First-principles data

We ran r²SCAN on Hg1 Mg1 O2 [R-3m] and found that its hole mass in the heaviest direction is 2.83 mₑ, its holes' distance to the next band at their edge is 0.00 eV, its electrons' least distance to the next band, among the states near their edge is 2.75 eV, its holes' least distance to the next band, among the states near their edge is 0.00 eV, its mean mass of the heavier carrier is 2.12 mₑ and its ratio of the heavier carrier's mean mass to the lighter one's is 4.40.

When Ca1 Mn1 Sn1 [P4/nmm] is calculated with r²SCAN+rVV10, the hole mass in the heaviest direction is 8.04 mₑ, the holes' distance to the next band at their edge is 0.00 eV, the electrons' least distance to the next band, among the states near their edge is 0.00 eV and the holes' least distance to the next band, among the states near their edge is 0.00 eV.